Q: What does hybrid DFT (HSE06) give for NiPt6W [P4/mmm]?
A: The density of electronic states g(E) within roughly 0.4 eV on either side of the Fermi level is 0.454 states/eV per atom, the electron spin polarization in an energy window around EF is -17.05 % and the max. atomic spin moment ms is 1.025 μB.

Q: What does DFT (r2SCAN) give for a P-for-Se substitution (P(Se)) (site 3 of 3) in GaIn6Te4Se3 [Cm] (1 in every 9 substituted)?
A: The density of electronic states g(E) within roughly 0.4 eV on either side of the Fermi level is 0.372 states/eV per atom.

Task: estimate the WC result for a neutral missing Sn atom (v(Sn)) (4-fold site) in Sn3ZnRh4Sr2 [P-4m2] (30-atom supercell).
Answer: density of electronic states g(E) within roughly 0.4 eV on either side of the Fermi level 0.465 states/eV per atom

Task: estimate the optB88-vdW result for PbSnMnZr6 [P-6].
Answer: density of electronic states g(E) within roughly 0.4 eV on either side of the Fermi level 1.079 states/eV per atom

Task: estimate the AM05 result for a Ga-for-Si substitution (Ga(Si)) in ZnSrSi [P63/mmc] (1 in every 8 substituted).
Answer: density of electronic states g(E) within roughly 0.4 eV on either side of the Fermi level 0.343 states/eV per atom

Task: estimate the hybrid DFT (HSE06) result for a neutral Cu-on-Pt antisite defect (Cu(Pt)) in Cu5NiPt2 [Pbam] (32-atom supercell).
Answer: density of electronic states g(E) within roughly 0.4 eV on either side of the Fermi level 0.363 states/eV per atom

Task: estimate the hybrid DFT (HSE06) result for a neutral Ti vacancy in TiWMo2Si8 [P4/mmm] (48-atom cell).
Answer: density of electronic states g(E) within roughly 0.4 eV on either side of the Fermi level 0.159 states/eV per atom

Q: What does DFT (r2SCAN) give for SnGaBaSb3 [P21/m]?
A: The density of electronic states g(E) within roughly 0.4 eV on either side of the Fermi level is 0.181 states/eV per atom.

Q: What does DFT-PBEsol give for neutral interstitial Mo (Mo(i)) in MoHfN2 [P-6m2] (32-atom supercell)?
A: The density of electronic states g(E) within roughly 0.4 eV on either side of the Fermi level is 0.458 states/eV per atom.

Q: What does DFT-PBEsol give for a Pt-for-Ir substitution (Pt(Ir)) (site 1 of 2) in Al2CuIr2MnZr2 [P-4m2] (1 in every 8 substituted)?
A: The density of electronic states g(E) within roughly 0.4 eV on either side of the Fermi level is 0.486 states/eV per atom.

Q: What does WC give for Ag3Sc2 [I4/mmm]?
A: The density of electronic states g(E) within roughly 0.4 eV on either side of the Fermi level is 0.717 states/eV per atom.

Task: estimate the r²SCAN+SOC result for InZnRhZr [F-43m].
Answer: density of electronic states g(E) within roughly 0.4 eV on either side of the Fermi level 0.398 states/eV per atom